Calculated properties

crystal, theory, remark, d(Si–Br) at the transition state for the bond being cleaved [Å], "absolute value of the transition-state imaginary frequency, frozen slab [cm⁻¹]", net atomic Bader charges summed over the adsorbate in the transition state [e], zero-point vibrational energy correction to the forward reaction barrier [eV]
reaction SiBrCl₃* → SiCl₃* + Br* on Si-terminated ZrSi₂(021) (axes c < a < b), rev-vdW-DF2, DFT didn't follow the whole path, 2.31, 83, -0.19, -0.02